DFT results

Within hybrid DFT (HSE06), the (10-10) surface of CoNiAs [P-62m] (5.2 Å film) is found to have a DOS near E$_{F}$ (about ±0.2 eV) of 0.168 states/eV per atom.